First-principles data

formula	system	theory	remark	result
Ti in place of Hf at the 180° domain wall on (100) in polar orthorhombic (Pca21) HfO2	with the tetragonal pattern kept and the polar layers in register, charge 0, defect at (0, 0, 0) of the non-polar parent's cell, one defect per 51 Å² of wall	HSE06 on r2SCAN+rVV10 geometries	not checked against measurements; the fixed cell favours places midway through a step	binding energy between defect and domain wall, E$_b$ > 0 for attraction 0.107 eV
Ge in place of Al at the 180° domain wall on (10-10) in wurtzite AlN	the zigzag inversion boundary IDB*, charge +1, one defect per 185 Å² of wall	r2SCAN on r2SCAN+rVV10 geometries	not checked against measurements; uncorrected for its images' field, which can attract the wall	binding energy between defect and domain wall, E$_b$ > 0 for attraction 0.017 eV; absolute difference in defect energy between the two domains 0.000 eV
Sc_Ga + V_N complex at the (21$\bar{3}$0)-plane 180° domain wall in wurtzite GaN	array of kinks spaced 2.5 cells apart on an IDB*, wall moves as the kinks move, defect of charge +1 with its members at (0.333, 0.667, 0) and (-0.333, 0.333, 0) of the non-polar parent cell, wall area 87 Å²/defect	r2SCAN+rVV10	not checked against measurements; uncorrected for its images' field, which can attract the wall	binding energy between defect and domain wall, E$_b$ > 0 for attraction 0.486 eV; absolute difference in defect energy between the two domains 0.000 eV
proton bound to oxygen at the 180-degree domain wall on (100) in polar orthorhombic (Pca21) ZrO$_2$	with the tetragonal pattern reversed and the polar layers in register, charge +1, defect at (0.25, 0.75, 0.25) of the non-polar parent's cell, 3-fold O site, one defect per 51 Å² of wall	r2SCAN on r2SCAN+rVV10 geometries	not checked against measurements; uncorrected for its images' field, which can attract the wall	binding energy between defect and domain wall, E$_b$ > 0 for attraction 0.326 eV; absolute difference in defect energy between the two domains 0.003 eV
hafnium substituting for gallium at the 180-degree domain wall on (21$\bar{3}$0) in wurtzite GaN	IDB* inversion domain boundary, kinks every 2½ unit cells, wall step by motion of these kinks, defect charge +1, 1 defect per 87 Å² of wall	r2SCAN on r2SCAN+rVV10 geometries	not checked against measurements; uncorrected for its images' field, which can attract the wall	binding energy between defect and domain wall, E$_b$ > 0 for attraction 0.112 eV; absolute difference in defect energy between the two domains 0.000 eV
vacancy of O at the head-to-tail 90° domain wall on (011) in polar orthorhombic (Pca21) HfO2	a twin that exchanges b and c, by the operation (a,c,b), charge 0, defect at (0.25, 0.75, 0.75) of the non-polar parent's cell, 3-fold O site, one defect per 74 Å² of wall	LDA on r2SCAN+rVV10 geometries	not checked against measurements; the wall slides freely from some places	binding energy between defect and domain wall, E$_b$ > 0 for attraction 0.262 eV
Y substituting for Hf at the 180° domain wall on (010) in ferroelectric orthorhombic (Pca2_1) HfO$_2$	tetragonal order parameter of opposite sign on the two sides, polar layers in registry, local Pbca stacking, charge q = -1, defect at (0, 0, 0) referred to the nonpolar parent cell, 53 Å² of wall per defect	PBEsol on r2SCAN+rVV10 geometries	not checked against measurements; uncorrected for its images' field, which can attract the wall	binding energy between defect and domain wall, E$_b$ > 0 for attraction 0.039 eV; absolute difference in defect energy between the two domains 0.001 eV
Al substituting for Hf at the 180° domain wall on (010) in ferroelectric orthorhombic (Pca2_1) HfO$_2$	tetragonal order parameter of opposite sign on the two sides, polar layers in registry, local Pbca stacking, charge q = -1, defect at (0, 0, 0) referred to the nonpolar parent cell, 53 Å² of wall per defect	PBEsol on r2SCAN+rVV10 geometries	not checked against measurements; uncorrected for its images' field, which can attract the wall	binding energy between defect and domain wall, E$_b$ > 0 for attraction 0.010 eV; absolute difference in defect energy between the two domains 0.001 eV
Zr substituting for Hf at the 180° domain wall on (010) in ferroelectric orthorhombic (Pca2_1) Hf$_{0.5}$Zr$_{0.5}$O$_2$	with the tetragonal pattern kept and the polar layers in register, cations ordered in planes that alternate along c, at -2% biaxial strain across the polar axis, charge 0, defect at (0, 0, 0) of the non-polar parent's cell, one defect per 53 Å² of wall	r2SCAN on r2SCAN+rVV10 geometries	not checked against measurements	binding energy between defect and domain wall, E$_b$ > 0 for attraction 0.072 eV; absolute difference in defect energy between the two domains 0.001 eV
F in place of O at the 180° domain wall on (010) in polar orthorhombic (Pca21) Hf0.5Zr0.5O2	with the tetragonal pattern reversed and the polar layers in register, which is locally Pbca, cations ordered in planes that alternate along c, charge +1, defect at (0.25, 0.25, 0.25) of the non-polar parent's cell, 4-fold O site, one defect per 53 Å² of wall	LDA on r2SCAN+rVV10 geometries	not checked against measurements; uncorrected for its images' field, which can attract the wall	binding energy between defect and domain wall, E$_b$ > 0 for attraction 0.000 eV; absolute difference in defect energy between the two domains 0.016 eV
La in place of Zr paired with a vacancy of O at the 180° domain wall on (100) in polar orthorhombic (Pca21) ZrO2	with the tetragonal pattern reversed and the polar layers in register, charge +1, defect at (0, 0, 0) and (0.25, -0.25, 0.25) of the non-polar parent's cell, 3-fold O site, one defect per 51 Å² of wall	HSE06 on r2SCAN+rVV10 geometries	not checked against measurements; the wall slides freely from some places; uncorrected for its images' field, which can attract the wall	binding energy between defect and domain wall, E$_b$ > 0 for attraction 1.560 eV
Si_Hf point defect in Pca21-Hf$_{0.5}$Zr$_{0.5}$O$_2$, located at the 90° domain wall (head-to-tail configuration, wall plane (011))	a twin that exchanges b and c, by the operation (a,c,b), cations ordered in planes that alternate along a, charge 0, defect at (0, 0, 0) of the non-polar parent's cell, one defect per 75 Å² of wall	r2SCAN on r2SCAN+rVV10 geometries	not checked against measurements; the wall slides freely from some places; the wall is held partway through a step, so it depends on the defects' spacing	binding energy between defect and domain wall, E$_b$ > 0 for attraction 0.602 eV
La substituting for Hf at the 180° domain wall on (100) in ferroelectric orthorhombic (Pca2_1) Hf$_{0.5}$Zr$_{0.5}$O$_2$	tetragonal displacement pattern kept, in-register polar layers, alternating cation planes normal to c, defect charge state -1, fractional position (0, 0, 0) in the nonpolar parent structure, one defect for every 51 Å² of wall	r2SCAN+rVV10	not checked against measurements; the fixed cell favours places midway through a step; uncorrected for its images' field, which can attract the wall	binding energy between defect and domain wall, E$_b$ > 0 for attraction 0.067 eV
polar orthorhombic Pca2₁ HfO$_2$ with La on an Hf site paired with a vacant O site at the 180° domain wall on (010)	with tetragonal displacements inverted across the wall and no slip of the polar layers, giving local Pbca order, defect associate of charge +1 occupying (0, 0, 0) and (0.25, -0.25, 0.25) in reduced coordinates of the nonpolar parent, 3-fold coordinated oxygen site, 53 Å² of wall per associate	PBEsol on r2SCAN+rVV10 geometries	not checked against measurements; the defect's form is only metastable; uncorrected for its images' field, which can attract the wall	binding energy between defect and domain wall, E$_b$ > 0 for attraction 0.064 eV; absolute difference in defect energy between the two domains 0.001 eV
Nb substituting for Ti at the 180° domain wall on (100) in tetragonal PbTiO$_3$	a and b locked to those of SrTiO$_3$, defect with q = +1 at (0.5, 0.5, 0.5) (non-polar parent cell, fractional), A$_{wall}$ = 145 Å² per defect	PBEsol on r2SCAN+rVV10 geometries	not checked against measurements; uncorrected for its images' field, which can attract the wall	binding energy between defect and domain wall, E$_b$ > 0 for attraction 0.031 eV; absolute difference in defect energy between the two domains 0.001 eV
Mg substituting for Hf at the 180° domain wall on (010) in ferroelectric orthorhombic (Pca2_1) Hf$_{0.5}$Zr$_{0.5}$O$_2$	Pbca-type DW (tetragonal-mode reversal, no polar-layer shift), alternating (001) cation planes, charge state -2, defect site (0, 0, 0) of the nonpolar parent, 53 Å² of DW per defect	LDA on r2SCAN+rVV10 geometries	not checked against measurements; uncorrected for its images' field, which can attract the wall	binding energy between defect and domain wall, E$_b$ > 0 for attraction 0.035 eV; absolute difference in defect energy between the two domains 0.001 eV
magnesium substituting for aluminum at the 180-degree domain wall on (21$\bar{3}$0) in wurtzite AlN	IDB* inversion domain boundary, kinks every 2½ unit cells, wall step by motion of these kinks, defect charge -1, 1 defect per 123 Å² of wall	r2SCAN+rVV10	not checked against measurements; uncorrected for its images' field, which can attract the wall	binding energy between defect and domain wall, E$_b$ > 0 for attraction 0.070 eV; absolute difference in defect energy between the two domains 0.000 eV
scandium replacing aluminum paired with oxygen replacing nitrogen at the 180-degree domain wall on (11$\bar{2}$0) in wurtzite AlN	armchair IDB, q = +1, defect sites (0.333, 0.667, 0) and (0.333, 0.667, -0.5) in the nonpolar reference cell, 1 complex per 107 Å² of boundary	r2SCAN+rVV10	not checked against measurements; uncorrected for its images' field, which can attract the wall	binding energy between defect and domain wall, E$_b$ > 0 for attraction 0.070 eV; absolute difference in defect energy between the two domains 0.301 eV
a vacancy of N at the 180° domain wall on (21-30) in wurtzite AlN	an IDB* with a kink every 2½ cells, whose step moves those kinks, charge +1, one defect per 123 Å² of wall	r2SCAN on r2SCAN+rVV10 geometries	not checked against measurements; uncorrected for its images' field, which can attract the wall	binding energy between defect and domain wall, E$_b$ > 0 for attraction 0.229 eV; absolute difference in defect energy between the two domains 0.000 eV
Zn in place of Li at the 180° domain wall on (11-20) in R3c LiNbO3	the Y wall, charge +1, defect at (0.25, 0.25, 0.25) of the non-polar parent's rhombohedral cell, one defect per 82 Å² of wall	PBEsol on r2SCAN+rVV10 geometries	not checked against measurements; uncorrected for its images' field, which can attract the wall	binding energy between defect and domain wall, E$_b$ > 0 for attraction 0.008 eV; absolute difference in defect energy between the two domains 0.003 eV
vacancy of Pb paired with a vacancy of O at the head-to-tail 90° domain wall on (101) in tetragonal PbTiO3	charge 0, defect at (0, 0, 0) and (-0.5, 0, -0.5) of the non-polar parent's cell, one defect per 89 Å² of wall	r2SCAN+rVV10	not checked against measurements	binding energy between defect and domain wall, E$_b$ > 0 for attraction 0.239 eV; absolute difference in defect energy between the two domains 0.001 eV
V_Ga–O_N defect pair at the 180° domain wall on the (10$\bar{1}$0) plane of wurtzite GaN	zigzag IDB* with a defect of charge -2 per 99 Å² of wall, located at (0.333, 0.667, 0) and (0.333, 0.667, -0.5) in non-polar parent coordinates	LDA on r2SCAN+rVV10 geometries	not checked against measurements; the defect partly reverses its neighbours; uncorrected for its images' field, which can attract the wall	binding energy between defect and domain wall, E$_b$ > 0 for attraction 0.177 eV; absolute difference in defect energy between the two domains 1.000 eV
Ta in place of Hf paired with N in place of O at the 180° domain wall on (010) in polar orthorhombic (Pca21) Hf0.5Zr0.5O2	with the tetragonal pattern reversed and the polar layers in register, which is locally Pbca, cations ordered in planes that alternate along c, charge 0, defect at (0, 0, 0) and (0.25, -0.25, -0.25) of the non-polar parent's cell, 3-fold O site, one defect per 53 Å² of wall	r2SCAN+rVV10	not checked against measurements	binding energy between defect and domain wall, E$_b$ > 0 for attraction -0.004 eV; absolute difference in defect energy between the two domains 0.360 eV
V_Al–O_N defect pair at the 180° domain wall on the (21$\bar{3}$0) plane of wurtzite AlN	array of kinks spaced 2.5 cells apart on an IDB*, wall moves as the kinks move, defect of charge -2 with its members at (0.333, 0.667, 0) and (-0.333, 0.333, 0) of the non-polar parent cell, wall area 82 Å²/defect	LDA on r2SCAN+rVV10 geometries	not checked against measurements; uncorrected for its images' field, which can attract the wall	binding energy between defect and domain wall, E$_b$ > 0 for attraction 0.589 eV; absolute difference in defect energy between the two domains 0.000 eV